First-principles data

formula & symmetry & theory & remark & energy of mixing from YClBr2 and YClI2 in the C2/m structure [meV/atom] \\
\hline
triclinic Y2Cl2IBr3 & P1, No. 1 & SCAN & doubtful: it includes the strain energy of another functional's geometry & 2.330 \\